Simulation summary

crystal	space group	method	result
NiTaNbSe₆	R3m, rhombohedral	r2SCAN+rVV10	density 7.02 g/cm^3; cohesive energy (E_coh) 4.76 eV per atom; electronic density of states at the Fermi level N(EF) 0.415 per eV per atom
Ni₃Al₂Si	Cmcm, orthorhombic	r2SCAN	ΔHf -0.59 eV per atom